Simulation summary

r²SCAN run on monoclinic hafnium oxide, lithium–scandium complex (Li_i–Sc_Hf), q = 0 finished: QTAIM charge of a single O atom 3.2 Å away from the defect centre = -1.35 e, Hf Bader charge averaged over 2 atoms located 3.4 Å from the center of the defect = 2.64 e, QTAIM charge of a single O atom 3.6 Å away from the defect centre = -1.36 e, QTAIM charge of a single Hf atom 3.7 Å away from the defect centre = 2.62 e, QTAIM charge of a single O atom 5.4 Å away from the defect centre = -1.35 e
r2SCAN on r2SCAN+rVV10 geometries run on a-SiO2 with OH coverage of 4.1 nm⁻², surface O atom (bonded to Si, and to Mo of the adsorbate; level with the adsorbate-free surface's top heavy atom) beside the adsorbed product of the step O-H* + O-MoCl4* → (O)2MoCl3* + HCl (earlier: MoCl5 binds at O-H and loses Cl as HCl), surface concentration Γ = 0.69 nm⁻² (remark: one small patch, and a learned potential made the glass; the surface is metastable, as it has a lower form; the product may have lower forms) finished: net Bader charge of the oxygen atom in the ground state = -1.19 e, Bader charge of O with the core hole (hole charge included) = -0.75 e
r²SCAN run on zircon-type hafnium silicate, hafnium-site copper (CuHf), q = -3 finished: O Bader charge averaged over 4 atoms located 2.2 Å from the center of the defect = -1.48 e, O Bader charge averaged over 4 atoms located 2.5 Å from the center of the defect = -1.49 e, Si Bader charge averaged over 2 atoms located 3.0 Å from the center of the defect = 3.22 e, Hf Bader charge averaged over 4 atoms located 3.5 Å from the center of the defect = 2.73 e, QTAIM charge of a single Si atom 3.6 Å away from the defect centre = 3.20 e
r²SCAN run on m-zirconia, tantalum–silicon complex (TaZr–SiZr), q = +1 finished: QTAIM charge of a single O atom 3.1 Å away from the defect centre = -1.26 e, QTAIM charge of a single O atom 3.4 Å away from the defect centre = -1.30 e, QTAIM charge of a single O atom 3.6 Å away from the defect centre = -1.48 e, QTAIM charge of a single O atom 3.7 Å away from the defect centre = -1.28 e, QTAIM charge of a single O atom 3.8 Å away from the defect centre = -1.26 e, QTAIM charge of a single Zr atom 4.0 Å away from the defect centre = 2.67 e
r2SCAN on r2SCAN+rVV10 geometries run on clean (010) surface of β-Ga2O3, surface O atom (bonded to Ga, and to C of the adsorbate; 0.4 Å above the adsorbate-free surface's top heavy atom) beside intact adsorbed hexafluoroacetylacetone (enol), surface concentration Γ = 0.73 nm⁻² (remark: the surface is metastable, as it has a lower form; at best metastable, as a reacted form is lower; a bond of the surface opens) finished: net Bader charge of the oxygen atom in the ground state = -1.22 e, Bader charge of O with the core hole (hole charge included) = -0.73 e